DFT results

We ran OFR2 on Ta2WMo6 (No. 12) and found that its DOS within ~0.2 eV of EF is 0.494 states/eV per atom.
We ran DFT (r2SCAN) on BaNi2Ga2 (No. 139) and found that its DOS within ~0.2 eV of EF is 0.610 states/eV per atom.